Simulation summary

formula & symmetry & system & theory & remark & result \\
\hline
BaCuSeF & P4/nmm & - & DFT (PBEsol) & doubtful & m$_{h}$* (harmonic average over directions) 0.649 m_e \\
SnS2 & - & sheet, +2.4% biaxial strain in its plane & DFT (PBEsol) & - & m$_{h}$* (harmonic average over directions) 0.491 m_e; E$_{strained}$ − E$_{unstrained}$ 11.70 meV atom⁻¹; average in-plane stress (tensile positive) 1.978 N/m \\